chromium boride Cr5B3 (space group I4/mcm, tetragonal) by HSEsol -> magnetic moment 0.4 μB per atom
chalcopyrite ZnSiP2 (space group I-42d) by HSEsol -> theoretical energy gap 1.9 eV; vs measured: band gap = 2.07 eV (chalcopyrite, pseudodirect)